## reaction CCHCHCHC* + O* → CCHCHCC* + OH* on the Ru(101̄5) surface
r²SCAN+rVV10//rev-vdW-DF2 results
remark: not checked against measurements
reaction energy (each species adsorbed separately): 0.55 eV